Simulation summary

With revPBE+D3(BJ), we obtain for a neutral Zn vacancy (V_{Zn}) in ZnSiPAs (R3m) (28-atom host supercell) a density of states within about 0.4 eV of the Fermi level of 0.189 states/eV per atom. With DFT (PBE), we obtain for substitutional Be on the Al site (Be_{Al}) in AlAs (substituted fraction x = 1/27) a lattice constant a of 5.714 Å, a mean distance from the doped site to its 4 nearest neighbours of 2.317 Å and a change in volume per atom of -0.970 %. Calculations on C substituting for N (site 2 of 4) in YScAl4N6 (Cm) (1 in 18) with DFT (PBEsol) yield a calculated widest gap near the Fermi level of 1.666 eV and a calculated gap between filled and empty levels of 0.401 eV. Calculations on the BaSeS (010) surface (Cc) (film thickness 9.8 Å) with HSE06@PBE yield an ionization energy of 4.97 eV.